Simulation summary

SiO2 on strain-relaxed Si0.25Ge0.75(001), Ge dangling bond (backed by two Si and one Ge) with added F (charge 0; 0.6 Å into the Si0.25Ge0.75 from the interface; nearest its centre are F at 0.9 Å, Ge at 0.9 Å and Si at 2.7 Å) in a stack / PBEsol on HSE06 geometries (remark: atoms' shifts narrowly missed their lab check; one small model of the interface; the alloy is an ordered stand-in) / defect-induced initial-state Ge 2p core-level shift for one atom 4.2 Å from the defect center: 0.05 eV / defect-induced initial-state Si 2p core-level shift for one atom 4.2 Å from the defect center: -0.17 eV / defect-induced initial-state O 1s core-level shift for one atom 4.4 Å from the defect center: -0.12 eV / defect-induced initial-state O 1s core-level shift for one atom 4.5 Å from the defect center: -0.14 eV